Crystal	Space group	Case	Functional	Result
GaAlY₂N₄	No. 156	periodic 2/2 multilayer	GGA-PBEsol	atomic volume 14.4 Å³ per atom
TiSSe	-	sheet, two layers, turned 180°, Se over S	vdW-DF-cx	workfunction 5.57 eV